* aluminum niobate (AlNbO$_4$) (space group Pnc2, #30): DFT-HSE06 clamped-ion dielectric permittivity ε(∞) 4.42, RI 2.10, refractive index anisotropy (Δn) 0.128, sub-bandgap reflectance 0.126, electronic polarizability volume 7.70 Å³ per formula unit
* Rb4K2Fe2O5 (space group C2/m): r²SCAN+U and HSE06 clamped-ion dielectric permittivity ε(∞) 3.05, ε$_{ion}$ 6.89, RI 1.75, refractive index anisotropy (Δn) 0.064, sub-bandgap reflectance 0.074, electronic polarizability volume 27.0 Å³ per formula unit
* CaLa$_2$MoO$_6$ (space group P2$_1$/c, #14): DFT-HSE06 clamped-ion dielectric permittivity ε(∞) 4.48, RI 2.12, refractive index anisotropy (Δn) 0.040, sub-bandgap reflectance 0.128, electronic polarizability volume 18.0 Å³ per formula unit
* defect chalcopyrite HgGa2Te4 (space group I-4): r²SCAN and r²SCAN+rVV10 clamped-ion dielectric permittivity ε(∞) 10.0, ε$_{ion}$ 3.81, RI 3.16, refractive index anisotropy (Δn) 0.034, sub-bandgap reflectance 0.270, electronic polarizability volume 39.9 Å³ per formula unit
* RbFeCl₃·2H₂O (space group No. 54): r²SCAN+U and HSE06 clamped-ion dielectric permittivity ε(∞) 2.66, ε$_{ion}$ 6.26, RI 1.63, refractive index anisotropy (Δn) 0.095, sub-bandgap reflectance 0.058, electronic polarizability volume 14.8 Å³ per formula unit
* IrTe$_6$I$_3$ (space group R-3c, #167): r²SCAN and r²SCAN+rVV10 clamped-ion dielectric permittivity ε(∞) 12.4, ε$_{ion}$ 12.1, RI 3.51, refractive index anisotropy (Δn) 0.972, sub-bandgap reflectance 0.310, electronic polarizability volume 65.0 Å³ per formula unit
* MgZnTe$_2$ (space group Cm, #8): DFT-HSE06 clamped-ion dielectric permittivity ε(∞) 6.01, RI 2.45, refractive index anisotropy (Δn) 0.046, sub-bandgap reflectance 0.177, electronic polarizability volume 18.3 Å³ per formula unit
* RbCrCl$_3$ (space group C2/c, #15): r²SCAN+U+rVV10 and HSE06 clamped-ion dielectric permittivity ε(∞) 2.87, ε$_{ion}$ 3.82, RI 1.69, refractive index anisotropy (Δn) 0.084, sub-bandgap reflectance 0.066, electronic polarizability volume 11.9 Å³ per formula unit
* tungsten oxytetrafluoride (WOF$_4$) (space group I4, #79): r²SCAN and r²SCAN+rVV10 clamped-ion dielectric permittivity ε(∞) 2.67, ε$_{ion}$ 1.88, RI 1.64, refractive index anisotropy (Δn) 0.195, sub-bandgap reflectance 0.058, electronic polarizability volume 6.75 Å³ per formula unit
* CdZn$_3$Se$_4$ (space group P-43m, #215): DFT-HSE06 clamped-ion dielectric permittivity ε(∞) 6.07, RI 2.46, refractive index anisotropy (Δn) 0.000, sub-bandgap reflectance 0.179, electronic polarizability volume 29.0 Å³ per formula unit
* TlCrMo$_2$O$_8$ (space group Pnma, #62): DFT-HSE06 clamped-ion dielectric permittivity ε(∞) 3.87, RI 1.97, refractive index anisotropy (Δn) 0.064, sub-bandgap reflectance 0.106, electronic polarizability volume 21.8 Å³ per formula unit
* AgAu3S2 (space group R-3m): r²SCAN and r²SCAN+rVV10 (remark: has imaginary modes) clamped-ion dielectric permittivity ε(∞) 7.90, RI 2.81, refractive index anisotropy (Δn) 0.343, sub-bandgap reflectance 0.226, electronic polarizability volume 22.6 Å³ per formula unit, highest polar longitudinal optical phonon frequency 395 cm^-1